crystal & space group & system & functional & remark & result \\
\hline
orthorhombic MgCl₂·H₂O(100) surface & Pnma, orthorhombic & outermost layer Cl, subsurface H & r2SCAN+rVV10 & - & shift of the outer Cl atoms toward the vacuum, relative to the slab midplane 0.18 Å \\
rock-salt yttrium monosulfide(110) surface & Fm3̄m, cubic & outermost layer YS, subsurface YS & DFT-r2SCAN & - & shift of the outer Y atoms toward the vacuum, relative to the slab midplane -0.19 Å; shift of the outer S atoms toward the vacuum, relative to the slab midplane 0.07 Å \\
tetragonal ordered CdTe₀.₅Se₀.₅ & P4̄m2, tetragonal & Eu replacing Cd (Eu_Cd) & r2SCAN+rVV10 with HSE06 band edges & - & unpaired-electron count n_unp at a net charge of +1 6; unpaired-electron count n_unp at a net charge of 0 7 \\
wurtzite zinc oxide & - & Ir replacing Zn (Ir_Zn), Δμ at the growth limit of lowest defect ΔHf & r2SCAN with HSE06 band edges & further charges may be stable & formation energy (EF = Eg/2) 2.74 eV \\
C2H4LiO5P & P21/c & (010) surface, ending in H over Li, from the bulk band edges & DFT-HSE06 & - & E_vac − E_CBM 1.00 eV \\
cubic indium oxide & - & complex of W replacing In and Zn replacing In (W_In–Zn_In) & PBE0 & - & binding energy (positive if bound) for W_In⁺³ + Zn_In⁻¹ ⇌ (W_In-Zn_In)⁺² 1.47 eV \\
Pt5ZnP & P4/mmm & (101) surface, ending in Pt over Pt and ZnP & DFT-r2SCAN & - & vacuum work function 5.03 eV \\
orthorhombic aluminum tetraoxycarbide & Cmc2₁, orthorhombic & native C interstitial (Cᵢ) & r2SCAN with HSE06 band edges & - & E(+2/+1) - E_VBM 1.93 eV; E_CBM - E(+2/+1) 3.26 eV; E(+1/0) - E_VBM 2.88 eV; E_CBM - E(+1/0) 2.31 eV; E(0/−1) - E_VBM 4.46 eV; E_CBM - E(0/−1) 0.72 eV \\